Relaxed structures from a DFT study of F on O's site next to Sr on Hf's site in HfO2 (Pca21)

They can include metastable forms and reference structures, such as a clean host or a free molecule. Learned potentials proposed many of the starting structures, and made any amorphous part.

A periodic cell (FHf47O95Sr, charge -1), relaxed in HSE06:
144
Lattice="-5.245 -10.0681 5.0615 -5.245 5.0341 -10.1229 5.245 -5.0341 -10.1229" pbc="T T T"
Hf -0.149 -1.089 -17.83
O -1.532 -4.978 -16.529
O -1.441 0.221 -16.469
F -0.749 -1.966 -15.999
O -3.273 -2.844 -15.904
Hf -2.467 -6.226 -15.16
Hf -2.548 -1.09 -15.165
Sr 0.118 -3.849 -15.128
O -3.892 -5.239 -13.923
O -3.857 -0.174 -13.905
O -1.247 0.194 -13.935
O -1.366 -4.983 -13.795
O -1.867 -2.212 -13.459
O -4.551 -7.904 -13.382
O -1.901 -7.298 -13.379
O -4.513 -2.849 -13.387
O 0.763 -2.836 -13.04
Hf -5.412 -6.205 -12.651
Hf -2.782 -3.887 -12.662
Hf -2.797 -8.906 -12.642
Hf -0.169 -6.22 -12.626
Hf 2.448 -3.872 -12.605
Hf -0.188 -1.171 -12.611
Hf -2.795 1.197 -12.639
O -4.08 -10.239 -11.409
O -1.41 -9.882 -11.392
O -4.015 -5.224 -11.386
O 3.852 -4.856 -11.381
O -4.032 -0.183 -11.403
O -1.42 0.196 -11.382
O 1.212 -5.242 -11.322
O -1.397 -4.828 -11.333
O -3.328 -7.899 -10.833
O -5.941 -7.193 -10.829
O -0.711 -7.211 -10.816
O -3.321 -2.855 -10.845
O -5.938 -2.17 -10.848
O -0.71 -2.138 -10.782
O -3.33 2.176 -10.845
O 1.98 -2.918 -10.688
Hf -2.434 -11.25 -10.118
Hf -5.088 -8.891 -10.122
Hf 0.173 -8.902 -10.123
Hf -2.448 -6.205 -10.103
Hf 2.775 -6.208 -10.109
Hf -5.06 -3.851 -10.113
Hf 0.169 -3.847 -10.105
Hf -2.469 -1.167 -10.101
Hf -5.082 1.174 -10.123
O -3.856 -10.274 -8.866
O -3.833 -5.218 -8.85
O -6.449 -4.851 -8.866
O 4.02 -4.805 -8.888
O -3.865 -0.16 -8.893
O -6.469 0.201 -8.873
O -1.219 0.185 -8.858
O -1.214 -9.859 -8.847
O 1.402 -5.227 -8.816
O -1.215 -4.841 -8.831
O -1.903 -12.252 -8.319
O -4.546 -7.907 -8.31
O 0.697 -7.896 -8.315
O -7.163 -7.194 -8.306
O -1.93 -7.2 -8.288
O 3.335 -7.186 -8.288
O -4.538 -2.865 -8.299
O 0.676 -2.864 -8.264
O -7.146 -2.197 -8.345
O -1.937 -2.158 -8.286
O -4.557 2.195 -8.307
Hf -0.18 -11.241 -7.595
Hf -2.801 -8.905 -7.592
Hf 2.44 -8.907 -7.605
Hf -5.406 -6.204 -7.596
Hf -0.177 -6.207 -7.586
Hf -8.028 -3.863 -7.602
Hf -2.795 -3.848 -7.562
Hf 2.431 -3.829 -7.589
Hf -5.412 -1.162 -7.567
Hf -0.18 -1.154 -7.582
Hf -2.797 1.172 -7.578
O -3.878 -0.34 -6.411
O -4.03 -10.258 -6.313
O 1.165 -10.226 -6.328
O -1.427 -9.88 -6.326
O -9.265 -5.226 -6.338
O -4.033 -5.236 -6.322
O 1.183 -5.201 -6.302
O -6.643 -4.847 -6.334
O -1.412 -4.848 -6.315
O -1.351 0.234 -6.319
O -3.212 2.272 -5.903
O -0.703 -12.226 -5.779
O -3.326 -7.903 -5.775
O -5.944 -7.215 -5.803
O -0.694 -7.202 -5.775
O -8.573 -2.87 -5.797
O 1.914 -2.863 -5.753
O -5.931 -2.181 -5.76
O -0.71 -2.152 -5.779
O -3.297 -2.92 -5.712
Hf 0.178 -13.911 -5.096
Hf 0.165 -8.893 -5.059
Hf -7.671 -6.216 -5.069
Hf -2.454 -6.212 -5.058
Hf -2.466 -1.151 -5.056
Hf -2.456 -11.238 -5.043
Hf -5.078 -8.893 -5.048
Hf -5.071 -3.861 -5.038
Hf 0.136 -3.825 -5.047
O -3.845 -10.259 -3.79
O -1.223 -9.867 -3.799
O -9.086 -5.221 -3.823
O -3.834 -5.248 -3.789
O -6.458 -4.874 -3.8
O -1.215 -4.859 -3.794
O -1.2 0.179 -3.795
O -3.774 -0.289 -3.673
O -7.126 -7.226 -3.296
O -1.926 -12.204 -3.206
O -4.529 -7.906 -3.246
O -1.91 -7.214 -3.248
O -4.552 -2.903 -3.207
O 0.708 -2.86 -3.241
O -1.883 -2.209 -3.235
Hf -2.787 -8.9 -2.524
Hf -5.409 -6.218 -2.525
Hf -0.175 -6.215 -2.522
Hf -2.793 -3.864 -2.529
Hf -0.177 -1.173 -2.524
O -4.006 -10.265 -1.265
O -1.386 -9.87 -1.267
O -4.019 -5.224 -1.264
O -1.402 -4.848 -1.269
O -3.306 -7.908 -0.719
O -5.879 -7.165 -0.688
O -3.319 -2.873 -0.701
O -0.704 -2.153 -0.691
Hf -2.445 -11.235 -0.002
Hf -5.068 -8.892 0.007
Hf -2.445 -6.214 0.004
O -3.826 -10.255 1.259
O -3.845 -5.239 1.263
O -4.534 -7.902 1.83

A periodic cell (FHf47O95Sr, charge -3), relaxed in HSE06:
144
Lattice="-5.245 -10.0681 5.0615 -5.245 5.0341 -10.1229 5.245 -5.0341 -10.1229" pbc="T T T"
Hf -0.155 -1.175 -17.706
O -1.349 -4.808 -16.459
O -1.391 0.201 -16.446
O -3.185 -2.782 -16.002
O -0.634 -2.12 -15.874
Hf -2.48 -6.173 -15.199
Hf 0.181 -3.844 -15.193
Hf -2.433 -1.161 -15.193
O -1.213 -4.839 -13.952
O -3.806 -5.291 -13.85
O -3.787 -0.131 -13.906
O -1.184 0.225 -13.892
O -4.557 -7.92 -13.364
O -1.907 -7.216 -13.383
O 0.706 -2.859 -13.366
O -1.914 -2.157 -13.372
O -4.524 -2.873 -12.97
Hf -2.799 -8.883 -12.663
Hf -5.433 -6.206 -12.66
Hf -0.173 -6.2 -12.699
Hf 2.457 -3.869 -12.664
Hf -2.811 -3.853 -12.646
Hf -0.141 -1.145 -12.647
Hf -2.782 1.184 -12.635
O -4.018 -10.244 -11.382
O -1.418 -9.874 -11.389
O -4.046 -5.229 -11.376
O 1.219 -5.233 -11.431
O -1.376 -4.825 -11.425
O 3.845 -4.841 -11.389
O -4.037 -0.198 -11.384
O -1.434 0.185 -11.371
O -3.35 -7.875 -10.896
O -0.694 -7.197 -10.936
O 1.903 -2.872 -10.871
O -5.944 -7.199 -10.8
O -0.69 -2.156 -10.819
O -5.938 -2.12 -10.76
O -3.322 2.161 -10.817
O -3.246 -2.94 -10.679
Hf -2.466 -6.177 -10.217
Hf -2.451 -11.213 -10.075
Hf -5.026 -8.892 -10.083
Hf 0.141 -8.874 -10.112
Hf 2.806 -6.212 -10.128
Hf 0.184 -3.873 -10.139
Hf -5.079 -3.841 -10.137
Hf -2.455 -1.191 -10.105
Hf -5.083 1.161 -10.117
O -1.167 -9.908 -8.863
O -3.848 -5.242 -8.864
O 1.445 -5.18 -8.935
O 4.052 -4.873 -8.856
O -1.257 -4.836 -8.888
O -3.85 -0.201 -8.853
O -6.457 0.184 -8.856
O -3.823 -10.247 -8.839
O -6.463 -4.826 -8.847
O -1.256 0.175 -8.832
O -1.882 -7.274 -8.614
O -1.9 -12.285 -8.34
O 0.698 -7.879 -8.296
O -7.16 -7.19 -8.293
O 3.366 -7.216 -8.346
O -4.563 -2.886 -8.267
O 0.682 -2.879 -8.311
O -7.181 -2.154 -8.28
O -1.931 -2.158 -8.258
O -4.537 2.154 -8.296
O -4.499 -7.869 -8.247
Hf -0.168 -11.237 -7.563
Hf 2.451 -8.891 -7.586
Hf -0.347 -6.264 -7.631
Hf -5.413 -6.188 -7.6
Hf -8.04 -3.851 -7.577
Hf -2.813 -3.865 -7.61
Hf 2.434 -3.908 -7.592
Hf -5.422 -1.169 -7.582
Hf -0.177 -1.195 -7.568
Hf -2.795 1.169 -7.578
Hf -2.699 -8.704 -7.407
O 1.35 -10.39 -6.422
O -1.545 -10.067 -6.395
O 1.2 -5.237 -6.381
O -4.093 -10.214 -6.29
O -9.266 -5.241 -6.323
O -4.013 -5.235 -6.334
O -6.64 -4.846 -6.326
O -1.39 -4.839 -6.342
O -4.008 -0.197 -6.331
O -1.4 0.183 -6.313
O -5.945 -7.203 -5.777
O -3.32 -2.878 -5.774
O 1.908 -2.871 -5.774
O -5.947 -2.162 -5.778
O -3.303 2.176 -5.78
O -0.698 -12.264 -5.748
O -8.543 -2.915 -5.732
O -0.695 -2.184 -5.738
O -3.332 -7.94 -5.563
Sr 0.047 -8.786 -5.083
Hf -7.694 -6.207 -5.059
Hf -5.078 -3.864 -5.07
Hf 0.181 -3.911 -5.062
Hf -2.442 -1.189 -5.051
Hf 0.172 -13.932 -5.048
Hf -2.497 -11.265 -5.027
Hf -5.127 -8.911 -5.019
Hf -2.408 -6.188 -5.037
F -0.289 -6.513 -4.783
O -3.924 -10.304 -3.772
O -9.077 -5.247 -3.787
O -3.887 -5.24 -3.811
O -6.472 -4.846 -3.803
O -1.32 -4.675 -3.753
O -3.833 -0.171 -3.826
O -1.203 0.184 -3.8
O -1.388 -9.98 -3.694
O -7.169 -7.212 -3.259
O -4.532 -2.853 -3.29
O -1.918 -12.322 -3.241
O -4.598 -7.944 -3.168
O -1.984 -7.183 -3.16
O 0.708 -2.853 -3.238
O -1.959 -2.106 -3.193
Hf -2.823 -8.926 -2.521
Hf -5.425 -6.209 -2.524
Hf -0.202 -6.193 -2.537
Hf -2.821 -3.847 -2.527
Hf -0.167 -1.178 -2.53
O -4.049 -5.204 -1.284
O -1.42 -4.834 -1.251
O -4.03 -10.267 -1.244
O -1.411 -9.868 -1.224
O -3.32 -7.907 -0.672
O -5.941 -7.196 -0.713
O -3.33 -2.86 -0.699
O -0.682 -2.177 -0.726
Hf -2.449 -11.252 0.012
Hf -5.074 -8.877 0.014
Hf -2.462 -6.197 0.01
O -3.838 -5.193 1.219
O -3.83 -10.255 1.276
O -4.542 -7.91 1.837

A periodic cell (FHf47O95Sr, charge -1), relaxed in DD-r2SCAN (21.2% exact exchange):
144
Lattice="-5.2256 -10.0338 5.043 -5.2256 5.0169 -10.086 5.2256 -5.0169 -10.086" pbc="T T T"
Hf -0.152 -1.084 -17.765
O -1.525 -4.959 -16.473
O -1.428 0.229 -16.414
F -0.739 -1.942 -15.928
O -3.255 -2.842 -15.836
Hf -2.461 -6.202 -15.108
Sr 0.11 -3.831 -15.078
Hf -2.539 -1.085 -15.115
O -3.887 -5.227 -13.875
O -3.851 -0.179 -13.859
O -1.252 0.199 -13.887
O -1.369 -4.962 -13.75
O -1.864 -2.199 -13.404
O -4.542 -7.885 -13.323
O -1.903 -7.265 -13.319
O -4.504 -2.846 -13.329
O 0.746 -2.841 -12.974
Hf -2.787 -8.878 -12.599
Hf -5.393 -6.183 -12.607
Hf -0.17 -6.196 -12.584
Hf -2.774 -3.874 -12.617
Hf 2.439 -3.863 -12.562
Hf -0.187 -1.166 -12.566
Hf -2.786 1.19 -12.596
O -4.057 -10.212 -11.369
O -1.398 -9.842 -11.354
O -4.011 -0.189 -11.364
O -3.995 -5.212 -11.348
O 1.214 -5.231 -11.286
O -1.387 -4.807 -11.297
O 3.844 -4.834 -11.343
O -1.408 0.201 -11.344
O -3.311 -7.881 -10.782
O -5.914 -7.161 -10.778
O -0.703 -7.179 -10.766
O -3.305 -2.852 -10.796
O -5.912 -2.155 -10.8
O -3.313 2.16 -10.794
O -0.703 -2.121 -10.73
O 1.979 -2.916 -10.639
Hf -2.428 -11.208 -10.084
Hf -5.072 -8.864 -10.088
Hf 0.17 -8.874 -10.089
Hf -2.441 -6.182 -10.069
Hf 2.762 -6.185 -10.074
Hf -5.045 -3.84 -10.079
Hf 0.166 -3.835 -10.074
Hf -2.464 -1.161 -10.066
Hf -5.066 1.168 -10.088
O 3.995 -4.783 -8.858
O -3.861 -0.165 -8.863
O -3.854 -10.249 -8.835
O -1.22 -9.82 -8.818
O -3.828 -5.206 -8.822
O 1.387 -5.215 -8.79
O -6.435 -4.83 -8.836
O -1.22 -4.818 -8.804
O -6.455 0.206 -8.845
O -1.225 0.191 -8.829
O -1.908 -12.202 -8.277
O -4.538 -7.889 -8.27
O 0.685 -7.877 -8.275
O -7.145 -7.163 -8.265
O -4.529 -2.863 -8.259
O -7.127 -2.183 -8.308
O -4.55 2.18 -8.263
O -1.932 -7.168 -8.248
O 3.314 -7.154 -8.245
O 0.665 -2.861 -8.226
O -1.938 -2.143 -8.245
Hf -0.181 -11.201 -7.569
Hf -2.792 -8.877 -7.566
Hf 2.429 -8.878 -7.58
Hf -5.387 -6.182 -7.571
Hf -0.178 -6.183 -7.562
Hf -7.999 -3.852 -7.577
Hf 2.42 -3.818 -7.567
Hf -0.181 -1.148 -7.557
Hf -2.789 1.167 -7.551
Hf -2.786 -3.837 -7.538
Hf -5.394 -1.157 -7.542
O -3.863 -0.343 -6.39
O -4.008 -10.229 -6.292
O 1.165 -10.197 -6.307
O -1.416 -9.84 -6.306
O -9.224 -5.215 -6.318
O -4.012 -5.224 -6.303
O 1.184 -5.189 -6.285
O -6.612 -4.825 -6.314
O -1.401 -4.826 -6.296
O -1.342 0.237 -6.301
O -3.193 2.254 -5.869
O -5.917 -7.184 -5.772
O -8.536 -2.868 -5.767
O -0.695 -12.177 -5.747
O -3.309 -7.883 -5.744
O -0.686 -7.169 -5.745
O -3.28 -2.916 -5.682
O 1.912 -2.862 -5.723
O -5.906 -2.167 -5.729
O -0.702 -2.137 -5.748
Hf 0.175 -13.866 -5.08
Hf -7.645 -6.193 -5.054
Hf -2.449 -11.198 -5.027
Hf -5.061 -8.865 -5.032
Hf 0.163 -8.865 -5.043
Hf -2.447 -6.189 -5.042
Hf -5.055 -3.85 -5.023
Hf 0.134 -3.814 -5.033
Hf -2.459 -1.147 -5.039
O -3.84 -10.23 -3.78
O -1.227 -9.828 -3.788
O -9.061 -5.208 -3.813
O -3.829 -5.236 -3.779
O -6.444 -4.851 -3.789
O -1.22 -4.837 -3.784
O -1.205 0.184 -3.784
O -3.769 -0.293 -3.666
O -7.109 -7.193 -3.274
O -1.927 -12.155 -3.183
O -4.521 -7.886 -3.224
O -1.911 -7.182 -3.227
O -4.543 -2.9 -3.186
O 0.698 -2.858 -3.219
O -1.883 -2.193 -3.212
Hf -2.778 -8.872 -2.517
Hf -5.39 -6.195 -2.518
Hf -0.175 -6.191 -2.516
Hf -2.784 -3.854 -2.523
Hf -0.176 -1.167 -2.517
O -3.987 -10.236 -1.264
O -1.376 -9.831 -1.265
O -3.998 -5.212 -1.263
O -1.39 -4.825 -1.268
O -3.29 -7.889 -0.706
O -5.854 -7.132 -0.675
O -3.302 -2.872 -0.687
O -0.696 -2.138 -0.677
Hf -2.438 -11.195 -0.004
Hf -5.053 -8.863 0.004
Hf -2.439 -6.191 0.001
O -3.822 -10.226 1.252
O -3.841 -5.227 1.255
O -4.527 -7.883 1.834

A periodic cell (FHf47O95Sr, charge -3), relaxed in DD-r2SCAN (21.2% exact exchange):
144
Lattice="-5.2256 -10.0338 5.043 -5.2256 5.0169 -10.086 5.2256 -5.0169 -10.086" pbc="T T T"
Hf -0.159 -1.169 -17.641
O -1.34 -4.788 -16.401
O -1.381 0.208 -16.386
O -3.165 -2.782 -15.928
O -0.628 -2.104 -15.804
Hf -2.475 -6.151 -15.144
Hf 0.176 -3.832 -15.138
Hf -2.427 -1.154 -15.135
O -1.219 -4.815 -13.903
O -3.779 -0.133 -13.851
O -3.802 -5.276 -13.804
O -1.188 0.23 -13.843
O -4.549 -7.899 -13.306
O -1.909 -7.183 -13.322
O 0.694 -2.857 -13.306
O -1.917 -2.142 -13.309
O -4.521 -2.873 -12.909
Hf -0.174 -6.176 -12.655
Hf -2.791 -8.855 -12.619
Hf -5.415 -6.182 -12.617
Hf 2.446 -3.858 -12.619
Hf -2.803 -3.843 -12.603
Hf -0.143 -1.14 -12.6
Hf -2.773 1.179 -12.588
O 1.22 -5.221 -11.389
O -1.368 -4.803 -11.387
O -3.998 -10.215 -11.342
O -1.409 -9.834 -11.349
O -4.028 -5.215 -11.339
O 3.835 -4.82 -11.348
O -4.017 -0.203 -11.341
O -1.424 0.189 -11.33
O -0.686 -7.165 -10.888
O -3.336 -7.854 -10.85
O 1.899 -2.87 -10.82
O -0.685 -2.142 -10.766
O -3.307 2.147 -10.764
O -5.919 -7.167 -10.75
O -5.913 -2.103 -10.707
O -3.231 -2.936 -10.63
Hf -2.459 -6.154 -10.184
Hf 0.135 -8.845 -10.074
Hf 2.79 -6.189 -10.091
Hf 0.178 -3.862 -10.103
Hf -5.064 -3.829 -10.104
Hf -2.45 -1.184 -10.069
Hf -5.068 1.156 -10.08
Hf -2.446 -11.173 -10.041
Hf -5.012 -8.863 -10.048
O 1.424 -5.174 -8.898
O -1.264 -4.812 -8.86
O -3.819 -10.218 -8.808
O -1.176 -9.865 -8.828
O -3.843 -5.229 -8.836
O -6.449 -4.804 -8.819
O 4.024 -4.849 -8.825
O -3.846 -0.206 -8.821
O -6.446 0.189 -8.826
O -1.261 0.18 -8.802
O -1.881 -7.244 -8.582
O -1.901 -12.237 -8.3
O 0.689 -7.861 -8.254
O -7.142 -7.158 -8.252
O 3.344 -7.184 -8.303
O 0.67 -2.877 -8.269
O -4.53 2.14 -8.253
O -4.489 -7.849 -8.207
O -4.556 -2.884 -8.227
O -7.164 -2.14 -8.239
O -1.933 -2.142 -8.216
Hf 2.439 -8.863 -7.558
Hf -5.394 -6.164 -7.575
Hf -0.345 -6.237 -7.608
Hf -2.804 -3.853 -7.584
Hf 2.422 -3.898 -7.564
Hf -8.012 -3.84 -7.551
Hf -5.405 -1.164 -7.556
Hf -2.786 1.163 -7.551
Hf -0.171 -11.197 -7.537
Hf -0.179 -1.19 -7.54
Hf -2.689 -8.677 -7.384
O 1.345 -10.357 -6.399
O -1.538 -10.031 -6.373
O 1.201 -5.229 -6.353
O -4.074 -10.184 -6.268
O -9.226 -5.229 -6.302
O -3.991 -5.225 -6.314
O -6.61 -4.824 -6.306
O -1.379 -4.817 -6.322
O -3.989 -0.202 -6.309
O -1.39 0.187 -6.291
O -0.693 -12.216 -5.715
O -5.919 -7.172 -5.746
O -8.509 -2.912 -5.701
O -3.304 -2.876 -5.743
O 1.903 -2.869 -5.741
O -0.689 -2.17 -5.705
O -5.921 -2.148 -5.746
O -3.288 2.162 -5.748
O -3.314 -7.922 -5.531
Sr 0.04 -8.749 -5.068
Hf -5.061 -3.854 -5.053
Hf 0.168 -13.886 -5.031
Hf -2.492 -11.225 -5.01
Hf -5.109 -8.882 -5.002
Hf -7.668 -6.184 -5.042
Hf -2.4 -6.167 -5.022
Hf 0.176 -3.901 -5.042
Hf -2.437 -1.183 -5.034
F -0.287 -6.483 -4.756
O -3.919 -10.274 -3.759
O -9.055 -5.235 -3.775
O -3.882 -5.229 -3.799
O -6.458 -4.823 -3.791
O -3.829 -0.175 -3.813
O -1.209 0.188 -3.788
O -1.391 -9.942 -3.684
O -1.324 -4.654 -3.743
O -4.525 -2.85 -3.269
O -1.921 -12.272 -3.215
O -7.151 -7.18 -3.236
O 0.696 -2.851 -3.213
O -1.961 -2.092 -3.169
O -4.589 -7.923 -3.146
O -1.982 -7.151 -3.139
Hf -2.814 -8.894 -2.513
Hf -5.407 -6.185 -2.516
Hf -0.201 -6.168 -2.527
Hf -2.814 -3.835 -2.518
Hf -0.17 -1.172 -2.522
O -4.03 -5.191 -1.279
O -4.011 -10.237 -1.241
O -1.403 -9.829 -1.224
O -1.41 -4.812 -1.25
O -3.305 -7.887 -0.66
O -5.916 -7.164 -0.699
O -3.315 -2.858 -0.684
O -0.677 -2.162 -0.711
Hf -2.444 -11.211 0.01
Hf -5.06 -8.85 0.013
Hf -2.459 -6.173 0.009
O -3.837 -5.184 1.215
O -3.827 -10.226 1.269
O -4.535 -7.891 1.841

A periodic cell (FHf47O95Sr, charge -1), relaxed in r2SCAN:
144
Lattice="-5.2462 -10.0603 5.0588 -5.2462 5.0301 -10.1176 5.2462 -5.0301 -10.1176" pbc="T T T"
Hf -0.153 -1.086 -17.824
O -1.534 -4.971 -16.523
O -1.439 0.232 -16.464
F -0.741 -1.948 -15.979
O -3.266 -2.849 -15.885
Hf -2.472 -6.219 -15.156
Hf -2.55 -1.086 -15.165
Sr 0.112 -3.843 -15.127
O -3.898 -5.242 -13.916
O -3.863 -0.182 -13.899
O -1.253 0.201 -13.93
O -1.37 -4.975 -13.79
O -4.562 -7.905 -13.365
O -1.912 -7.286 -13.359
O -4.523 -2.854 -13.37
O -1.873 -2.207 -13.446
O 0.75 -2.845 -13.016
Hf -2.786 -3.885 -12.659
Hf -2.799 -8.903 -12.64
Hf -5.414 -6.199 -12.649
Hf -0.171 -6.215 -12.624
Hf 2.448 -3.873 -12.604
Hf -0.19 -1.168 -12.607
Hf -2.797 1.193 -12.638
O -4.078 -10.241 -11.402
O -1.408 -9.867 -11.387
O -4.015 -5.228 -11.381
O 3.854 -4.846 -11.378
O -4.031 -0.191 -11.398
O -1.418 0.203 -11.378
O 1.213 -5.246 -11.319
O -1.396 -4.817 -11.329
O -3.322 -7.901 -10.815
O -5.935 -7.18 -10.812
O -0.705 -7.199 -10.799
O -3.316 -2.859 -10.829
O -5.934 -2.161 -10.833
O -0.705 -2.128 -10.763
O -3.324 2.166 -10.828
O 1.987 -2.922 -10.672
Hf -2.438 -11.238 -10.117
Hf -5.092 -8.887 -10.122
Hf 0.171 -8.898 -10.122
Hf -2.45 -6.199 -10.103
Hf 2.774 -6.202 -10.108
Hf -5.064 -3.85 -10.113
Hf 0.167 -3.845 -10.106
Hf -2.473 -1.164 -10.1
Hf -5.085 1.171 -10.123
O -3.865 -10.277 -8.861
O -6.456 -4.841 -8.862
O 4.013 -4.792 -8.886
O -3.872 -0.167 -8.889
O -6.476 0.209 -8.87
O -1.225 0.193 -8.855
O -1.22 -9.844 -8.843
O -3.839 -5.221 -8.847
O 1.396 -5.231 -8.815
O -1.221 -4.829 -8.828
O -1.916 -12.236 -8.304
O -4.557 -7.909 -8.295
O 0.687 -7.897 -8.3
O -7.175 -7.182 -8.291
O -1.94 -7.188 -8.273
O 3.326 -7.173 -8.272
O -4.549 -2.87 -8.284
O 0.666 -2.867 -8.251
O -7.157 -2.19 -8.333
O -1.947 -2.149 -8.271
O -4.569 2.186 -8.287
Hf -0.182 -11.23 -7.595
Hf -2.804 -8.901 -7.593
Hf 2.439 -8.9 -7.606
Hf -5.409 -6.198 -7.597
Hf -0.179 -6.2 -7.588
Hf -8.031 -3.862 -7.603
Hf -2.798 -3.847 -7.563
Hf 2.429 -3.827 -7.593
Hf -5.415 -1.159 -7.568
Hf -0.182 -1.151 -7.583
Hf -2.8 1.17 -7.579
O -3.88 -0.348 -6.409
O -4.028 -10.258 -6.31
O 1.165 -10.226 -6.324
O -1.426 -9.864 -6.324
O -9.265 -5.23 -6.336
O -4.032 -5.239 -6.32
O 1.184 -5.204 -6.303
O -6.642 -4.835 -6.332
O -1.411 -4.837 -6.313
O -1.351 0.24 -6.319
O -3.204 2.26 -5.889
O -0.697 -12.211 -5.766
O -3.321 -7.903 -5.762
O -5.939 -7.203 -5.79
O -0.687 -7.189 -5.762
O -8.568 -2.875 -5.785
O -0.704 -2.143 -5.766
O -3.291 -2.923 -5.698
O 1.92 -2.868 -5.741
O -5.927 -2.171 -5.745
Hf 0.177 -13.903 -5.098
Hf -5.08 -8.888 -5.051
Hf 0.164 -8.887 -5.061
Hf -7.674 -6.209 -5.072
Hf -2.457 -6.205 -5.06
Hf 0.134 -3.824 -5.05
Hf -2.468 -1.149 -5.058
Hf -2.458 -11.228 -5.045
Hf -5.074 -3.86 -5.041
O -3.851 -10.259 -3.789
O -1.228 -9.853 -3.798
O -3.84 -5.252 -3.789
O -9.092 -5.224 -3.824
O -6.464 -4.862 -3.799
O -1.22 -4.848 -3.794
O -1.206 0.186 -3.795
O -3.78 -0.294 -3.676
O -7.138 -7.213 -3.284
O -1.935 -12.187 -3.193
O -4.541 -7.907 -3.234
O -1.92 -7.202 -3.236
O -4.562 -2.907 -3.196
O 0.699 -2.865 -3.229
O -1.893 -2.2 -3.22
Hf -2.79 -8.895 -2.527
Hf -5.412 -6.212 -2.528
Hf -0.177 -6.208 -2.526
Hf -2.795 -3.864 -2.533
Hf -0.178 -1.17 -2.528
O -4.007 -10.264 -1.266
O -1.385 -9.855 -1.268
O -4.018 -5.228 -1.265
O -1.4 -4.835 -1.27
O -3.301 -7.908 -0.709
O -5.875 -7.153 -0.677
O -3.314 -2.878 -0.689
O -0.697 -2.144 -0.679
Hf -2.447 -11.225 -0.007
Hf -5.072 -8.886 0.001
Hf -2.447 -6.207 -0.001
O -3.833 -10.255 1.257
O -3.851 -5.243 1.262
O -4.546 -7.903 1.84
